Calculated properties

a-HfO2 slab with 6.7 surface OH per nm², reaction Ru(tmm)(CO)3 → Ru(tmm)(CO)2* + CO (Ru(tmm)(CO)3 = tricarbonyl(trimethylenemethane)ruthenium) at a full inhibitor layer of 3-hexyne (bound by hexyne + H* → C6H11*; 2.5 per nm²), 1.19 nm² surface unit cell, gas-phase pressure of 10 Pa; transition-state theory on ωB97M-V//r2SCAN+rVV10 (remark: not checked against measurements; a higher saddle may lie on the way; from a constrained structure, not a true saddle; one patch of a glass that a learned potential made; with estimated vibrations); log k (base 10, k in s⁻¹) for the surface reaction from the adsorbed state at 250 °C -20.7
a-SiO2 slab with 4.1 surface OH per nm², reaction O-[C4H12NSi]* + MoO2Br2 → O-MoOBr2(O[C4H12NSi])* at a full inhibitor layer of bis(dimethylamino)dimethylsilane (bound by SiMe2(NMe2)2 + H* → SiC4H12N* + C2H7N; 2.1 per nm²), less one molecule per cell,, 1.45 nm² surface unit cell, gas-phase pressure of 10 Pa; transition-state theory on rev-vdW-DF2//r2SCAN+rVV10 (remark: not checked against measurements; an unconfirmed saddle; one patch of a glass that a learned potential made; the reference layer relaxed to a lower form; the slab has a lower form; with estimated vibrations); log k (base 10, k in s⁻¹) for the surface reaction from the adsorbed state at 400 °C 0.1